Calculated properties

Calculations on the O-Sc pair (O_C–Sc_Si) in 4H-carborundum (4H polytype, charge 0, spin 1/2, on the hexagonal site of C and the quasi-cubic site of Si, about C1 symmetry, nucleus: Si with 4 C at 1.83 to 1.90 Å, 3.06 Å from the atom with the most spin) with HSE06 hybrid DFT (remark: the isotropic part lacks core polarization) yield a principal ²⁹Si hyperfine value (smallest in size) of -19.7 MHz, a principal ²⁹Si hyperfine value (middle in size) of -20.2 MHz and a principal ²⁹Si hyperfine value (largest in size) of -22.2 MHz.
With ωB97X-D3(BJ), we obtain for an intermediate of the gas-phase ligand exchange VCl4 + Al(N(CH3)2)3 → V(N(CH3)2)Cl3 + Al(N(CH3)2)2Cl (doublet, with both the old and the new bonds, off the path) a V-Cl distance (bond that the reaction breaks) of 2.56 Å, a V-Cl Mayer bond order (bond that the reaction breaks) of 0.51, a Al-N distance (bond that the reaction breaks) of 2.02 Å, a Al-N Mayer bond order (bond that the reaction breaks) of 0.49, a V-N distance (bond that the reaction forms) of 1.94 Å and a V-N Mayer bond order (bond that the reaction forms) of 0.83.
With ωB97X-D3(BJ), we obtain for the gas-phase abstraction MoH2(EtCp)2 + CH3 → MoH2(cyclo[C(CH2CH2)CHCHCHCH])(EtCp) + CH4 a reaction entropy at 298 K and 1 bar of -1.2 J/(mol K) and a zero-point contribution to the reaction enthalpy of 0.1 kJ/mol.
With DFT (PBEsol), we obtain for the band of the umbrella of CH3 bonded to C (mixed with the wag of CH2 bonded to C and N; 2 modes per cell) at the reacting site after the step O-H* + SiMe3(NEt2) → O-SiMe2(NEt2)* + CH4 on α-cristobalite SiO2(101) with a single-silanol density of 4.9 nm⁻² (slab model with a cell area of 1.6 nm²) (remark: not checked against measurements; the product may have lower forms) an infrared intensity (per cell, field normal to the surface) of 17 km/mol.
With HSE06 hybrid DFT, we obtain for the Y-Zr pair (Y_Al–Zr_Al) in alpha-aluminum(III) oxide (ground-state structure at each charge state q) (remark: its two charges lie on unlike sites or axes; not checked against measurements) a transition level above valence band (0/-1) of 6.94 eV, a pressure coefficient of the transition level's height above the valence band (0/-1) of 21 meV/GPa and a pressure coefficient of the transition level's depth below the conduction band (0/-1) of 30 meV/GPa.
Calculations on a free-standing 0.42 nm thick (110) film of AuAl2 (Fm-3m) (2 atomic layers, 300 K, current along [1-10]) with PBEsol on rescaled r²SCAN geometries (remark: not checked against measurements) yield a ballistic conductance per width of 3.37 G₀/nm, a ballistic conductance per cross-sectional area of 0.615 ×10¹⁵ S/m², a ratio to the bulk's ballistic conductance per area of 0.857 and a ratio to the bulk's conductivity (at the same constant relaxation time) of 0.682.
Calculations on the etch step *Hf + *OH + HF(g) + NH3(g) → *Hf-F + H2O(g) + NH3(g) (HF turning OH into H2O, with NH3 as the proton's relay) on hydroxylated monoclinic HfO2(001), with 7.6 bridging OH per nm² (1.06 nm² cell) with r²SCAN+rVV10 (remark: not checked against measurements; a barrierless path may exist; a higher saddle may lie on the way; the saddle covers only a later part of the step) yield an activation barrier (from the start of the path) of 0.39 eV and a transition-state energy (relative to the separated reactants) of -1.67 eV.
Calculations on an H atom (of a hydroxyl; nearest O at 0.974 and 1.93 Å; its O has Ga at 2.11 Å (which has 6 O), In at 2.27 Å (6 O), In at 2.57 Å (6 O)) at interstitial H (charge +1; as a hydroxyl; nearest metals Ga at 2.4 Å, In at 2.6 Å, In at 2.7 Å, In at 2.8 Å and In at 3.1 Å) in amorphous In-Ga mixed oxide with a molar In-to-Ga ratio of 3:1 with LAK on r²SCAN geometries (remark: such values missed their lab check, which had only other elements; a learned potential made the glass) yield a quadrupole coupling C_Q of ²H of 0.267 MHz and a field-gradient asymmetry η of 0.03.